Calculated properties

[DFT (LDA)] Cd2ZnS2Te [Imm2, No. 44]: average volume per atom = 24.6 Å³/atom
[DFT (r2SCAN)] BaBi2S2O4 [C2]: average volume per atom = 20.5 Å³/atom